DFT results

At the PBEsol level, Cs2Pt3Te4 (cesium platinum telluride) in Fmmm shows an electron band mass of 0.61 m₀.

According to PBEsol+U, BaO6SrTiZr in F-43m has an electron band mass of 0.57 m₀.

At the r2SCAN level, Hf2SnN4 (hafnium tin nitride) in Cmcm shows an electron band mass of 0.61 m₀.

At the LDA level, CsRb3Pd2H4 (cesium rubidium palladium hydride) in Amm2 shows an electron band mass of 0.30 m₀.

At the r2SCAN+rVV10 level, SrCa2N2 (strontium calcium nitride) in P-3m1 shows an electron band mass of 0.28 m₀.

At the PBEsol level, LaY2Sc3O9 (lanthanum yttrium scandium oxide) in Cm shows an electron band mass of 1.05 m₀.

According to optPBE-vdW, Au2HgSiSTe2Se in Cm has an electron band mass of 0.27 m₀.

According to vdW-DF2, PbSnSSe in Cm (remark: doubtful: the gap is so narrow that the bands may be inverted) has an electron band mass of 0.16 m₀.

At the MS0 level, AsI6Li2Tl in R-3 (remark: doubtful) shows an electron band mass of 0.54 m₀.

At the r2SCAN level, Cd4STe4Zn in R3m shows an electron band mass of 0.11 m₀.

According to PBEsol, BaMgO8S2 in R-3 has an electron band mass of 0.49 m₀.

At the LDA level, Hf5SSe8Te in Cm (remark: doubtful: the gap is so narrow that the bands may be inverted) shows an electron band mass of 0.43 m₀.